Simulation summary

DFT (r2SCAN) gives polar orthorhombic (Pca21) Hf0.5Zr0.5O2 with Sc on 12.5% of the cation sites and W on 6.25% of the cation sites (stress-free, one quasi-random Hf13Zr13Sc4W2O64 cell, single domain, axis 1 the long one and 3 along the polarization as counted from fluorite) (remark: not checked against measurements) an elastic tensor component C44 of 85 GPa, an elastic tensor component C55 of 72 GPa and an elastic tensor component C66 of 112 GPa.
hybrid DFT (HSE06) predicts that polar orthorhombic (Pca21) ZrO2 with V on 3.12% of the cation sites and N on 1.56% of the anion sites (no applied stress, random alloy modelled by one Zr31VO63N SQS, single-domain, axis convention: 1 the longest axis, 3 parallel to P on the fluorite-referenced branch) (remark: not checked against measurements) has an elastic tensor component C44 of 86 GPa, an elastic tensor component C55 of 73 GPa and an elastic tensor component C66 of 114 GPa.
r2SCAN+rVV10 predicts that polar orthorhombic (Pca21) ZrO2 with Eu on 12.5% of the cation sites and compensating vacancies on 3.12% of the O sites (stress-free, one quasi-random Zr28Eu4O62 cell, single domain, axis 1 the long one and 3 along the polarization as counted from fluorite) (remark: not checked against measurements; a more distorted form of the stress-free polar phase is lower) has an elastic tensor component C44 of 68 GPa, an elastic tensor component C55 of 65 GPa and an elastic tensor component C66 of 96 GPa.
hybrid DFT (HSE06) predicts that polar orthorhombic (Pca21) Hf0.5Zr0.5O2 with Zn on 3.12% of the cation sites and W on 3.12% of the cation sites (stress-free, one quasi-random Hf15Zr15ZnWO64 cell, single domain, axis 1 the long one and 3 along the polarization as counted from fluorite) (remark: not checked against measurements) has an elastic tensor component C44 of 88 GPa, an elastic tensor component C55 of 78 GPa and an elastic tensor component C66 of 114 GPa.
hybrid DFT (HSE06) predicts that polar orthorhombic ZrO2 (space group Pca2_1) with 6.25% of the cations replaced by Mg and 12.5% by Ta (no applied stress, random alloy modelled by one Zr26Ta4Mg2O64 SQS, single-domain, axis convention: 1 the longest axis, 3 parallel to P on the fluorite-referenced branch) (remark: not checked against measurements) has an elastic tensor component C44 of 84 GPa, an elastic tensor component C55 of 70 GPa and an elastic tensor component C66 of 112 GPa.
DFT-PBEsol predicts that polar orthorhombic (Pca21) HfO2 with Sc on 12.5% of the cation sites and compensating vacancies on 3.12% of the O sites ((001) film at 0% biaxial strain, one quasi-random Hf28Sc4O62 cell, single domain, axis 1 the long one and 3 along the polarization as counted from fluorite) (remark: not checked against measurements) has an elastic tensor component C44 of 76 GPa, an elastic tensor component C55 of 72 GPa and an elastic tensor component C66 of 107 GPa.
hybrid DFT (HSE06) gives polar orthorhombic Hf0.5Zr0.5O2 (space group Pca2_1) with 3.12% of the cations replaced by Ba and 3.12% by W (no applied stress, random alloy modelled by one Hf15Zr15BaWO64 SQS, single-domain, axis convention: 1 the longest axis, 3 parallel to P on the fluorite-referenced branch) (remark: not checked against measurements) an elastic tensor component C44 of 87 GPa, an elastic tensor component C55 of 65 GPa and an elastic tensor component C66 of 112 GPa.
r2SCAN+rVV10 predicts that the polar Pca2₁ phase of ZrO2 with 12.5 cat.% Sc and compensating vacancies on 3.12% of O sites (Zr28Sc4O62 SQS (one configuration), (001) film, in-plane strain 0% biaxial, single domain, long axis labelled 1, polarization axis labelled 3 with its sense taken from the fluorite parent) (remark: not checked against measurements) has an elastic tensor component C44 of 63 GPa, an elastic tensor component C55 of 58 GPa and an elastic tensor component C66 of 85 GPa.